zinc oxide (ZnO), interstitial Cu (Cu_i) diffusion, path: the lowest for long-range travel within one plane, charge +1
functional: r2SCAN
remark: a rival form or path lies close; not checked against measurements
minimum eigenvalue of ΔP_ij = P_ij(saddle) − ⟨P_ij(ground state)⟩, averaged over orientations, P being the elastic dipole tensor (positive for expansion): -3.5 eV
intermediate principal value of the saddle-point elastic dipole tensor relative to the orientation-averaged ground state (positive = expansive): -2.4 eV
largest eigenvalue of ΔP_ij = P_ij(saddle) − ⟨P_ij(ground state)⟩ averaged over orientations (positive for lattice expansion): -1.3 eV